Calculations on MoTi5N6 (P-62m) with PBEsol yield a density of states within about 0.4 eV of the Fermi level of 0.587 states/eV per atom, a spin polarisation near the Fermi level of 0.17 %, a shear modulus (Hill average) of 185.9 GPa, a Young's modulus (Hill average) of 460.1 GPa, an elastic constant C11 of 535.8 GPa and an elastic constant C12 of 187.6 GPa.
With SCAN+rVV10, we obtain for V4Pd (Fmmm) a density of states within about 0.4 eV of the Fermi level of 1.228 states/eV per atom.
With optB86b-vdW, we obtain for PtCo2 (P-3m1) a density of states within about 0.4 eV of the Fermi level of 1.039 states/eV per atom, a spin polarisation near the Fermi level of -59.72 % and a largest spin moment on one atom of 1.765 μB.
Calculations on La3YLu2Sb3Bi3 (Cm) with optB88-vdW yield a density of states within about 0.4 eV of the Fermi level of 0.175 states/eV per atom.
Calculations on PdFe2Nb3 (P4/mmm) with r2SCAN yield a density of states within about 0.4 eV of the Fermi level of 0.856 states/eV per atom, a spin polarisation near the Fermi level of 21.02 % and a largest spin moment on one atom of 1.847 μB.
With r2SCAN, we obtain for Al3N2As (Cm) a density of states within about 0.4 eV of the Fermi level of 0.066 states/eV per atom.
Calculations on ZnLaP (Cmcm) with PBEsol yield a density of states within about 0.4 eV of the Fermi level of 0.376 states/eV per atom and a highest zone-centre vibration of the computed cell of 340.7 cm⁻¹.
Calculations on CoVTa2 (Immm) with r2SCAN (remark: doubtful) yield a density of states within about 0.4 eV of the Fermi level of 0.715 states/eV per atom, a spin polarisation near the Fermi level of 54.37 %, a highest zone-centre vibration of the computed cell of 279.7 cm⁻¹ and a largest spin moment on one atom of 1.314 μB.
Calculations on Ta5Ge (P2/m) with PBEsol yield a density of states within about 0.4 eV of the Fermi level of 0.803 states/eV per atom.
Calculations on Ni2IrCoW2Si6 (Fmm2) with HSE06 yield a density of states within about 0.4 eV of the Fermi level of 0.407 states/eV per atom and an energy of mixing from WCoNiSi3 and WIrNiSi3 in the Pmm2 structure of 3.201 meV/atom.
Calculations on Ta2Zr2SiGe (Imma) (biaxially strained by +2% in the (001) plane) with HSE06 yield a density of states within about 0.4 eV of the Fermi level of 0.352 states/eV per atom, an energy relative to the unstrained cell of 16.62 meV/atom and a mean in-plane stress, positive in tension of 6.883 GPa.
With HSE06, we obtain for AlSnInSc (P-1) a density of states within about 0.4 eV of the Fermi level of 0.367 states/eV per atom.
Calculations on Ir2Zr2Ca (Fmmm) with LDA yield a density of states within about 0.4 eV of the Fermi level of 0.660 states/eV per atom.
With SCAN, we obtain for Ag2PdY3 (P4/mmm) a density of states within about 0.4 eV of the Fermi level of 0.635 states/eV per atom.
With MS-B86bl, we obtain for Al8NiCu3 (Pm-3m) (cell parameters taken from NiPt3Al8) (remark: doubtful) a density of states within about 0.4 eV of the Fermi level of 0.298 states/eV per atom.
With r2SCAN, we obtain for ZnTi3N2 (P63/mmc) a density of states within about 0.4 eV of the Fermi level of 0.488 states/eV per atom.
Calculations on MoCrV3 (Cmcm) with MS2 yield a density of states within about 0.4 eV of the Fermi level of 1.141 states/eV per atom.
Calculations on GeSi5C5Sn (P3m1) (under 5 GPa) with r2SCAN yield a density of states within about 0.4 eV of the Fermi level of 0.102 states/eV per atom.
Calculations on NbSe2 (R-3m) with r2SCAN+D3(BJ) yield a density of states within about 0.4 eV of the Fermi level of 0.529 states/eV per atom and a highest zone-centre vibration of the computed cell of 312.5 cm⁻¹.
Calculations on AlNi4Sc (Cmmm) with HSE12s yield a density of states within about 0.4 eV of the Fermi level of 0.383 states/eV per atom.
Calculations on Y6C3Se2S (C2/m) with vdW-DF3-opt1 yield a density of states within about 0.4 eV of the Fermi level of 0.146 states/eV per atom.
With r2SCAN+D3(BJ)-ATM, we obtain for spinel copper(II) gallate (remark: doubtful: the cell's symmetry or starting geometry may have kept it from a lower structure) a density of states within about 0.4 eV of the Fermi level of 0.421 states/eV per atom.
Calculations on TiGe3Te8 (P2) with PBEsol yield a density of states within about 0.4 eV of the Fermi level of 0.513 states/eV per atom, a shear modulus (Hill average) of 11.34 GPa, a Young's modulus (Hill average) of 31.19 GPa, a highest zone-centre vibration of the computed cell of 236.8 cm⁻¹, a Poisson's ratio (Hill average) of 0.376 and a longitudinal speed of sound in a polycrystal of 3.008 km/s.
Calculations on Zr2Lu3YP6 (Amm2) (biaxially strained by -1.5% in the (010) plane) with r2SCAN yield a density of states within about 0.4 eV of the Fermi level of 0.247 states/eV per atom, an energy relative to the unstrained cell of 8.514 meV/atom and a mean in-plane stress, positive in tension of -4.704 GPa.